Computed values

formula & system & functional & remark & E_seg^FS, substitutional solute from bulk CuAl2 to the CuAl2 fracture surface (negative = bound) [eV] \\
\hline
Mn substituting for Cu at the coincidence interface of Al-terminated θ-CuAl2(001) with Ti(0001) & one solute atom per 1.08 nm², matched at 3:15 surface cells, rotated by 15°, Ti strained by 0.1% and -3.6% & r2SCAN & not checked against measurements; an idealized interface, with no sites tried inside the Ti; the partner has distorted; the host has moments that may be an artifact; the interface was relaxed in a higher electronic state; the conductor would break within itself first; the fracture surfaces are metastable & -0.16 \\